First-principles data

Within r²SCAN, In₂RhPr(130) surface [Cmcm, No. 63] is found to have a surface formation energy of 0.97 J/m^2. Within r²SCAN, Mn3Co4Si [R-3m] is found to have a rigidity modulus of 125 GPa and a Young modulus of 316 GPa. The (130) surface of Pt3Ge2 [Cmcm] was studied in r²SCAN, where its surface formation energy equals 1.03 J/m^2. Within derived from HSE06, and from the study of doping limits (r²SCAN+rVV10, against HSE06's band edges), CdGaSbTe [I212121] is found to have an energy span from the hole-doping limit to the electron-doping limit of 0.87 eV. Within r²SCAN+rVV10, Bi₂SnAu₃ [Cmcm, No. 63] is found to have a compression modulus of 91 GPa. Within r²SCAN, PbTi₂C MAX phase is found to have an atomic volume of 15.6 Å³ per atom. ZnLuCsS₃ [Cmcm, No. 63] was studied in r²SCAN+rVV10, where its atomic volume equals 25.8 Å³ per atom. Within r²SCAN, the (0001) surface of K2GeF6 [P63mc] is found to have a surface formation energy of 0.17 J/m^2. NiCo₇Si₁₆ [Fm3̄m, No. 225] was studied in PBEsol, where its total magnetic moment per atom equals 0.00 μB/atom. Within r²SCAN, GaSc₂P(111) surface [Cmcm, No. 63] is found to have a workfunction of 3.98 eV. Within r²SCAN+rVV10, Al₂TeSe₄ [I4/m, No. 87] is found to have a total magnetic moment per atom of 0.00 μB/atom. Ru₃LaB₂(202̄1) surface [P6/mmm, No. 191] was studied in r²SCAN, where its surface formation energy equals 1.94 J/m^2.